DFT results

| Compound | Space group | Method | Remark | Theoretical band gap Eg [eV] |
|---|---|---|---|---|
| Cd2ZnTe3 | Cc | HSEsol | - | 1.70 |
| silver disilicate | P2/c | HSE06 | - | 1.45 |
| ErCuO2 | R-3m | HSE06 | 4f levels left out | 3.96 |
| CaNb2O4 | Pbcm | HSE06 | - | 2.14 |
| Ge5Te6 | R-3m | PBEsol | - | 0.00 |
| CaAg4Al | Cmmm | r2SCAN | - | 0.00 |
| Ag2MgSiSe4 | Pc | HSE06 | - | 2.36 |
| DyNi6Si4 | P-6m2 | r2SCAN | 4f levels left out | 0.00 |
| Hf6Cu7Zn16 | Fm-3m | r2SCAN | - | 0.00 |
| silicon monoselenide | Pmna | HSE06 | - | 1.13 |
| CuCd2GaTe4 | I-42m | DD-r2SCANH with spin-orbit coupling | - | 1.13 |
| Ba2ZnN2 | I4/mmm | B3LYP | - | 1.87 |